- Mo4S3Te5 (Cm), neutral Te vacancy (site 2 of 5), 24-atom cell, from the pure elements: r2SCAN+rVV10 energy of formation 2.8 eV